DFT results

C on Si's site near the interface of SiO2 on the polar faces of 4H-SiC, 3.8 Å into the 4H-SiC from interface 2, the C face, (000-1), of 4H-SiC against SiO2, at a site bonded to 4 C, Fermi level at the VBM of 4H-SiC, against graphite and Si by DFT-HSE06 (remark: one site in one model; its depth differs with its charge; not checked against measurements) -> formation energy of the defect with charge q = +1 4.22 eV
RhF adsorbed on Rh(111) precovered with 4.0 I per nm², 1.01 nm² cell by RPBE//rev-vdW-DF2 (remark: the same calculation in rev-vdW-DF2 missed its lab check on clean surfaces) -> E_f [reference phases: Rh(s), HF(g), H2(g)] 1.20 eV, adsorption energy relative to that on the clean surface (positive = destabilized) 0.20 eV
atomic O adsorbed on Ru(0001) precovered with 1.3 dmbd per nm², 1.59 nm² cell, dmbd: 2,3-dimethylbutadiene by r2SCAN+rVV10//rev-vdW-DF2 (remark: the same calculation in rev-vdW-DF2 missed its lab check on clean surfaces) -> formation energy relative to H2O(g) and H2(g) -0.77 eV
COOH* on O-precovered Mo(110), 6.2 O nm⁻², simulation cell of 1.12 nm² in the surface plane by optB88-vdW//rev-vdW-DF2 (remark: the same calculation in rev-vdW-DF2 missed its lab check on clean surfaces) -> formation energy E_f with respect to gaseous H2O, CH4 and H2 0.75 eV, adsorption energy relative to that on the clean surface (positive = destabilized) 0.23 eV
substitutional fluorine impurity (F_O) in an amorphous oxide of In and Ga in the atomic ratio 1:2, n-type limit (E_F at the CBM), chemical potentials set by ½F2 and ½O2, original first shell of the O site: Ga at 1.82 Å, In at 2.10 and 2.21 Å by DFT-r2SCAN (remark: a learned potential made the glass; not checked against measurements; one site in one model; includes a lasting rearrangement of the glass) -> formation energy at charge -1 0.17 eV
a-InGaZnO (In:Ga:Zn = 1:4:1) with one O atom replaced by N, averaged over sites, Fermi level at E_C, chemical potentials from ½N2 and ½O2 by HISS (remark: a learned potential made the glass; not checked against measurements, and a related check on crystals missed) -> formation energy at charge +1 6.29 eV, formation energy at charge -1 3.34 eV
Ti(CH3)2(NH3)Cp2 adsorbed on N/Ti-terminated TiN(100) by optB88-vdW//rev-vdW-DF2 (remark: the same calculation in rev-vdW-DF2 missed its lab check) -> energy of formation from Ti(s), CH4(g), NH3(g) and H2(g) 10.09 eV
Al(N(CH3)2)(acac) adsorbed on Al-terminated θ-CuAl2(001), acac: acetylacetonate by optB88-vdW//rev-vdW-DF2 (remark: the same calculation in rev-vdW-DF2 missed its lab check) -> ΔE_form, energy zero set by solid Al and CH4, H2O, NH3 and H2 gases 2.62 eV
CH3CHCH adsorbed on the nitrogen-terminated (10-11) face of epsilon-phase TaN by optB88-vdW//rev-vdW-DF2 (remark: the same calculation in rev-vdW-DF2 missed its lab check) -> formation energy relative to CH4(g) and H2(g) 1.21 eV
SiCl2N(CH3)2 on the Si-terminated PtSi(011) surface (axes b < a < c) by optB88-vdW//rev-vdW-DF2 (remark: the same calculation in rev-vdW-DF2 missed its lab check) -> ΔE_f (references: CH4(g), NH3(g), SiH4(g), HCl(g), H2(g)) -2.04 eV
F on O's site in amorphous Ga-Zn oxide (Ga:Zn = 5:1), at an O site originally bonded to Ga at 1.81 Å, Ga at 1.87 Å, Ga at 1.96 Å, Fermi level at the conduction band minimum, against ½F2 and ½O2 by DFT-HSE06 (remark: a learned potential made the glass; not checked against measurements; one site in one model; includes a lasting rearrangement of the glass) -> formation energy at charge -1 0.01 eV
substitutional nitrogen impurity (N_O) in an amorphous oxide of In and Ga in the atomic ratio 2:1, O site, original bond lengths 1.90 Å (Ga) and 2.14, 2.20, 2.43 Å (In), Fermi energy at the CBM, relative to ½N2 and ½O2 by DD-PBE0 (remark: a learned potential made the glass; not checked against measurements, and a related check on crystals missed; one site in one model) -> formation energy at charge +1 5.76 eV, formation energy at charge -1 3.91 eV
AlCp adsorbed on Al/Rh-terminated RhAl(110) by RPBE//rev-vdW-DF2 (remark: the same calculation in rev-vdW-DF2 missed its lab check) -> formation energy (against AlCp(g)) -2.41 eV, E_f [reference phases: Al(s), CH4(g), H2(g)] 4.81 eV
Ir(PF3)3_ads on iridium (111) by r2SCAN+rVV10//rev-vdW-DF2 (remark: the same calculation in rev-vdW-DF2 missed its lab check; some starts fell apart, so it may be short-lived) -> energy of formation from Ir(s), HF(g), PH3(g) and H2(g) -9.23 eV
SiH3SiHSiH3 adsorbed on Si-terminated tetragonal MoSi2(112) precovered with 12.1 O per nm², 1.24 nm² cell by RPBE//rev-vdW-DF2 (remark: the same calculation in rev-vdW-DF2 missed its lab check on clean surfaces; the surface itself rearranges; the layer has a lower arrangement that the search missed; may include a further rebuilding of the surface) -> formation energy relative to SiH4(g) and H2(g) 0.67 eV, adsorption energy relative to that on the clean surface (positive = destabilized) 0.95 eV
substitutional chlorine impurity (Cl_O) in an amorphous oxide of In and Zn in the atomic ratio 2:1, site: O, original bonds: In 2.05/2.10/2.20/2.34 Å, Fermi level: CBM, reference states: ½Cl2 and ½O2 by HISS (remark: a learned potential made the glass; not checked against measurements; one site in one model; includes a lasting rearrangement of the glass) -> formation energy at charge +1 1.24 eV, formation energy at charge -1 4.11 eV
Al(N(CH3)2)Cl bound to the mixed Al–Co termination of CoAl(110) by rev-vdW-DF2 (remark: this method missed its lab check) -> ΔE_form, energy zero set by solid Al and CH4, NH3, HCl and H2 gases -1.59 eV
N on O's site in amorphous InGaZnO4, at an O site originally bonded to Ga at 1.89 Å, Zn at 2.02 Å, In at 2.18 Å, Fermi level at the conduction band minimum, against ½N2 and ½O2 by DD-PBE0 (remark: a learned potential made the glass; not checked against measurements, and a related check on crystals missed; one site in one model) -> formation energy at charge +1 6.28 eV, formation energy at charge -1 3.24 eV
hydrogen interstitial close to the amorphous Al2O3/amorphous InGaZn4O7 interface, 3.9 Å from interface 2 in a-InGaZn4O7, bonded to 1 O for q = +1 and to 1 In + 1 Zn for q = -1, E_F at the VBM of a-InGaZn4O7, relative to H2 molecules by HISS (remark: one site in one model; not checked against measurements) -> formation energy of the defect with charge q = 0 2.33 eV
IrH(PF3)2 adsorbed on IrAl(110) exposing both Al and Ir atoms by optB88-vdW//rev-vdW-DF2 (remark: the same calculation in rev-vdW-DF2 missed its lab check) -> energy of formation from Ir(s), HF(g), PH3(g) and H2(g) -5.82 eV
interstitial F in amorphous In-Ga-Zn oxide (In:Ga:Zn = 1:1:2), at a site where it rests at charge -1 as a fluoride ion, with F bonded to Zn at 2.00 Å, Zn at 2.39 Å, In at 2.49 Å, Fermi level at the conduction band minimum, against ½F2 by HSE06 (relaxed in HSE06) (remark: a learned potential made the glass; not checked against measurements; one site in one model) -> formation energy at charge -1 -3.02 eV
a-InGaZnO (In:Ga:Zn = 2:1:2) with one O atom replaced by Cl, n-type limit (E_F at the CBM), chemical potentials set by ½Cl2 and ½O2, original first shell of the O site: Zn at 1.98 Å, In at 2.08 and 2.09 Å by DFT-HSE06 (remark: a learned potential made the glass; not checked against measurements; one site in one model; the ion has left its site, so it's more like an interstitial near a neutral vacancy) -> formation energy at charge -1 2.13 eV
CH3CH adsorbed on CoSi2(110) exposing both Co and Si atoms by rev-vdW-DF2 (remark: this method missed its lab check) -> formation energy relative to CH4(g) and H2(g) 0.97 eV
HCO adsorbed on Ru/Si-terminated CsCl-type RuSi(110) by optB88-vdW//rev-vdW-DF2 (remark: the same calculation in rev-vdW-DF2 missed its lab check) -> formation energy E_f with respect to gaseous CH4, H2O and H2 1.65 eV